1. AgZnVSO3 (space group P1): BLYP (remark: doubtful: it includes the strain energy of another functional's geometry) energy relative to the composition-weighted average of AgZnVO4 and AgZnVS4 in their I-4 forms -16.61 meV per atom